{"formula": "Sc2HfZr2Co2", "sg": "P1", "xc": "vdW-DF2", "density of states within about 0.4 eV of the Fermi level [states/eV per atom]": 1.179}
{"formula": "Pt5SSe4Te5", "sg": "P3m1", "xc": "HSE12", "density of states within about 0.4 eV of the Fermi level [states/eV per atom]": 0.278}